Q: What does B2GP-PLYP-D3(BJ)//ωB97X-D3(BJ) give for the loss of one Ti atom from Ti(NH3) to give NH3 in the gas phase (remark: not checked against measurements; a ground state's spin is unsure)?
A: The bond dissociation energy at 0 K is 0.61 eV.

Task: estimate the r2SCAN-D4//ωB97X-D3(BJ) result for the gas-phase ion-pair formation e⁻ + MoCp(CO)(NO) → Mo(CO)(NO)⁺ + Cp⁻ + e⁻ (remark: not checked against measurements; the double hybrid and the other functionals disagree).
Answer: thermochemical threshold energy at 0 K 9.94 eV

Task: estimate the r2SCAN result for a N–Na defect pair (N_{O}–Na_{i}) in quartz (silicon dioxide) (P3_221, #154) (charge 0, atom: N with 2 Si at 1.63 Å and 1 Na at 2.32 Å, part of the defect).
Answer: Bader charge of N (ground state) -2.27 e

Task: estimate the r2SCAN ΔSCF on r2SCAN+rVV10 geometries result for an O atom (bonded to Ru; one of 2 alike) of intact adsorbed RuO4 on HfO2(-111) (monoclinic, hydroxylated, 2.3 terminal OH nm⁻² + 2.3 bridging OH nm⁻²) (coverage 0.76 × 10¹⁴ cm⁻²) (remark: its lab check passed, but had no case like this; less sure, as electrons probably drifted into a level that the hole pulls down).
Answer: core-level O 1s binding energy (from the vacuum level of the adsorbate-free surface, calibrated to one measured line) 536.16 eV, core-level O 1s binding-energy shift (relative to the substrate's own line) 0.95 eV and final-state (screening) part of the O 1s shift (relative to the substrate's own line) -1.25 eV

Q: What does RPBE//rev-vdW-DF2 give for Ru(C2H5)Cp(CO)2 adsorbed on Ru(10-15) precovered with 8.9 NH per nm² (1.69 nm² of surface per periodic cell) (remark: the same calculation in rev-vdW-DF2 missed its lab check on clean surfaces)?
A: The adsorption energy (negative if bound) is 1.33 eV.

Task: estimate the ωB97X-D3(BJ) result for the transition state of the gas-phase reaction Ru(chd)(CO)2 + Si(NH2)4 → RuH(NHSi(NH2)3)(chd)(CO)2 (singlet path; second reactant: a molecular model of an amino group; surface modeled: silicon nitride; chd: 1,3-cyclohexadiene).
Answer: magnitude of the imaginary frequency 1026 cm-1 and total Hirshfeld charge on the first reactant's atoms 0.22 e

Q: What does r2SCAN+rVV10 give for wurtzite GaN with Er on 33.3% of the cation sites (stress-free, one quasi-random Ga32Er16N48 cell)?
A: The mean Bader charge of Ga is 1.62 e, the mean Bader charge of Er is 1.91 e and the mean Bader charge of N is -1.72 e.

Task: estimate the rev-vdW-DF2//r2SCAN+rVV10 result for the reaction Hf(PMe3)2* + 4 F* → Hf vacancy + HfF4(PMe3)2(g) at a top Hf atom (originally bonded to already come out onto the surface, 6.3 Å from its site, and has 6 F) on fluorinated m-HfO2(-111), F areal density 18.3 × 10¹⁴ cm⁻² (on a reconstructed surface, cell area 1.31 nm²) (remark: not checked against measurements; a state may be metastable; the surface has many rebuilt forms, and lower ones may exist; the surface is metastable, as it has a lower form).
Answer: desorption energy of the etch product 3.45 eV